Computed values

Formula & Symmetry & Case & Theory & Result \\
\hline
V3Zn2 & I4/mmm & +1% uniaxial strain along [110] & N12 & cell volume per atom 13.2 Å³/atom \\
Ru1 Sc6 Se2 & P6̄2m, No. 189 & - & r2SCAN & calculated band-gap energy 0.00 eV \\